Computed values

Crystal & Symmetry & System & Theory & Result \\
\hline
orthorhombic CPbSi$_4$ & Imm2 & - & HSE06 & calculated E$_g$ 0.00 eV \\
SnSO & P21212 & on the lattice of PbSO & rVV10 & DOS near E$_F$ (about ±0.4 eV) 0.124 states/eV per atom \\